VFeAs2 (space group Pmn21) by r2SCAN -> electric field gradient Vzz at V 2.53 ×10²¹ V/m², V quadrupolar asymmetry parameter ηQ 0.46, magnitude of e²qQ/h at the V site 3.18 MHz, max. NQR freq. (V) 0.666 MHz, electric field gradient Vzz at Fe -4.49 ×10²¹ V/m², Fe quadrupolar asymmetry parameter ηQ 0.46
Y2PtGeSi (space group No. 12) by r2SCAN -> electric field gradient Vzz at Ge 9.60 ×10²¹ V/m², Ge quadrupolar asymmetry parameter ηQ 0.59, magnitude of e²qQ/h at the Ge site 45.5 MHz, max. NQR freq. (Ge) 7.36 MHz, electric field gradient Vzz at Si 3.46 ×10²¹ V/m², Si quadrupolar asymmetry parameter ηQ 0.50